Calculated properties

Compound & Symmetry & Case & Theory & Remark & Highest zone-center phonon [cm⁻¹] \\
\hline
PbGe$_2$Si$_2$ & R3m & - & SevenNet-l3i5 (machine-learned potential) & without LO-TO splitting & 355 \\
IrCoYGe$_2$ & I$\bar{4}$m2 & - & r2SCAN & without LO-TO splitting & 282 \\
MoLiRb$_2$F$_6$ & Fm$\bar{3}$m & cell parameters taken from K$_2$LiMoF$_6$ & HSE06 & without LO-TO splitting & 546 \\
MgSc$_2$CSn & P4/mmm & - & r2SCAN & without LO-TO splitting & 597 \\
Al$_5$P$_2$As$_2$Sb & R3m & - & PET-MAD-S 1.6 (machine-learned potential) & without LO-TO splitting & 447 \\
HfS & I41md & -1% biaxial strain in the (001) plane & r2SCAN & without LO-TO splitting & 364 \\
Si$_3$C & Imm2 & - & GFN1-xTB (tight binding) & without LO-TO splitting & 557 \\
In$_4$Al$_3$P$_4$Bi$_3$ & R3m & - & PBEsol & without LO-TO splitting & 419 \\
K$_6$OTe$_2$ & Fm$\bar{3}$m & - & PBEsol & without LO-TO splitting & 333 \\
Ti$_2$N (dititanium nitride) & P$\bar{3}$m1 & strained +3.6% in shear between [11$\bar{2}$0] and [1$\bar{1}$00] & HSE03 & without LO-TO splitting & 619 \\
Ga$_4$Ta$_4$Sc$_3$Hf & I4mm & -1.5% axial strain in the [100] direction & r2SCAN & without LO-TO splitting & 247 \\
SbNO & Cc & +1% (001) biaxial strain & PET-OMat-S (machine-learned potential) & without LO-TO splitting & 814 \\
CsCl-type HfCo & - & cell parameters taken from CoIn & LDA & without LO-TO splitting & 188 \\
Tl2AlGaS4 & I-42m & - & PBEsol & without LO-TO splitting & 456 \\
SnZnAg$_2$S$_3$Se & P1 & - & r2SCAN & without LO-TO splitting & 335 \\
HfZnN$_2$ & I4$_1$/amd & - & PET-OMat-S (machine-learned potential) & without LO-TO splitting & 563 \\